Crystal, Symmetry, Case, Functional, Result
CaCuO2, No. 63, -, r2SCAN+U, E_form -2.05 eV atom⁻¹
Ge4Hf3Ni2Pd2Ti, No. 35, -, r2SCAN, calculated Eg (direct) 0.30 eV
GeIn2S, No. 122, "temperature: 900, bands: hse06, carriers: holes, doping: 19", "AMSET without the carriers' screening of phonons (r2SCAN's bands fitted to HSE06's, with spin-orbit coupling)", "μp at 900 K from AMSET 7 cm² V⁻¹ s⁻¹; AMSET hole mobility along the second-best axis at 900 K 7 cm² V⁻¹ s⁻¹; POP share of the total hole scattering rate at 900 K (pure crystal) 87 %; inverse hole lifetime due to polar phonons in the impurity-free crystal at 900 K 154.5 per ps; μp from AMSET at 900 K and 10¹⁹ holes/cm³ 6 cm² V⁻¹ s⁻¹; σ (p = 10¹⁹ cm⁻³, 900 K, AMSET) 13 S/cm"
Ge3NdRh, No. 107, -, r2SCAN with the coupling to phonons, linear specific heat coefficient at the r2SCAN level 5.21 mJ/(mol K²)
Li2La2Pr4Ga, I4/mmm, -, r2SCAN, E_compound − E_competing phases 48 meV atom⁻¹; density of states at the Fermi level 0.67 per eV per atom
LiAl4, Cmmm, -, r2SCAN, "Ep,mid/Ep,max of the three principal plasma energies 0.99; integrated solar absorptance A_sol of an optically flat surface 17 %; light transmittance τv of a layer of thickness 10 nm under daylight illumination 9 %; localised surface plasmon Q factor (−ε1/ε2) for 350 nm light 2.52; reflectance R at λ = 350 nm 84 %; reflectance contrast between polarisations at 350 nm 1 points"
AlBS3, No. 9, -, r2SCAN+rVV10, magnetic moment per atom 0.00 Bohr magnetons per atom
B6HfMg2, No. 65, -, "phonons alone in PBEsol, at 300 K", electronic mean free path ℓ at T = 300 K 17.9 nm
Au12Re3Ta8W, No. 123, -, r2SCAN, bulk modulus 211 GPa
O12VW6, No. 146, -, HSE06, calculated band gap Eg 1.17 eV
B4FeMnNi2, No. 25, -, "r2SCAN, Reuss's bound at 300 K", "BR (300 K, r2SCAN) 238.8 GPa"
CaCeNb2O8, C2, -, PBEsol, ρ 5.54 g cm⁻³